Formula  Space group  Method  Specific heat at constant volume at 298 K [J/g·K]
CaB6O10  P21/c  r2SCAN  0.816
monoclinic S3 Sn2 Tl2  #15  r2SCAN+rVV10  0.225